First-principles data

VIr3 [Pm-3m]
functional: r²SCAN
heat of formation: -0.5 eV per atom

tetragonal Ni5Pt4 [I4/mmm]
functional: HSE06
remark: doubtful: it includes the strain energy of another functional's geometry
heat of formation: -0.2 eV per atom

hexagonal Al3CuMo2 [P6_3/mmc]
functional: PBEsol
heat of formation: -0.2 eV per atom

hexagonal AlMg3Y3Zn2 [P-62m]
functional: HSE06
remark: doubtful: it includes the strain energy of another functional's geometry
heat of formation: -0.3 eV per atom

TbOCl [P4/nmm]
functional: MACE-MPA-0 (machine-learned potential)
heat of formation: -3.2 eV per atom
experimental value: formation enthalpy -3.4 eV/atom (298 K)

triclinic Ag3AuCs2Rb2S2Se2 [P1]
functional: PET-MAD-S 1.6 (machine-learned potential)
heat of formation: -0.8 eV per atom

trigonal Al3CuY2 [P3m1]
functional: PET-OMat-S (machine-learned potential)
heat of formation: -0.5 eV per atom

rhombohedral Bi2MgTe4 [R-3m]
functional: rVV10
heat of formation: -0.4 eV per atom

trigonal C3TaTi2 [P-3m1]
functional: r²SCAN
heat of formation: -1.0 eV per atom

orthorhombic Ge2O6Ti [C222]
functional: LDA
heat of formation: -2.3 eV per atom

monoclinic BiSb5Se9 [Cm]
functional: TM
remark: doubtful: it includes the strain energy of another functional's geometry
heat of formation: -0.3 eV per atom

rhombohedral Cl2F2La2Se [R-3m]
functional: r2SCAN+rVV10
remark: doubtful: it includes the strain energy of another functional's geometry
heat of formation: -3.4 eV per atom

monoclinic MgPb2Sn3Te6 [C2/m]
functional: PBEsol
heat of formation: -0.4 eV per atom

monoclinic Co6Fe3Ni2Pd4 [Cm]
functional: r²SCAN
remark: doubtful: it includes the strain energy of another functional's geometry
heat of formation: 0.1 eV per atom

trigonal AsGaInSb [P3m1]
functional: MACE-MPA-0 (machine-learned potential)
heat of formation: -0.2 eV per atom

cubic Cs2H6NaSc [Fm-3m]
functional: rSCAN
remark: doubtful: it includes the strain energy of another functional's geometry
heat of formation: -0.4 eV per atom

tetragonal CuGa4Pt [P4/mmm]
functional: HSE06
remark: doubtful: it includes the strain energy of another functional's geometry
heat of formation: -0.4 eV per atom

tetragonal Ag4LaMg8 [I4/mmm]
functional: MACE-MPA-0 (machine-learned potential)
heat of formation: -0.2 eV per atom

orthorhombic Co3Rh2Ru3 [Pmm2]
functional: PBEsol
heat of formation: 0.1 eV per atom

cubic GdMg3 [Fm-3m]
functional: MACE-MPA-0 (machine-learned potential)
remark: not the ground state
heat of formation: -0.1 eV per atom

La6As2S [C2/m]
functional: r2SCAN+rVV10
heat of formation: -1.3 eV per atom

tetragonal AgCu3NiRh [I4/mmm]
functional: HSE06
remark: doubtful: it includes the strain energy of another functional's geometry
heat of formation: 0.1 eV per atom

Na2TaBiO6 [R3]
functional: r²SCAN
heat of formation: -2.0 eV per atom

triclinic Ge2S6SiSnTe2 [P1]
functional: r²SCAN
heat of formation: -0.4 eV per atom